Benchmark for SmNi2B2C (I4/mmm)

Lattice constant c. Calculations give 10.06 Å with PBEsol. Experiment gives 10.254 Å (298 K), 10.244 Å (298 K) and 10.27 Å (298 K).

Lattice constant a. Calculations give 3.596 Å with PBEsol. In the lab it is 3.627 Å (298 K) and 3.62 Å (298 K).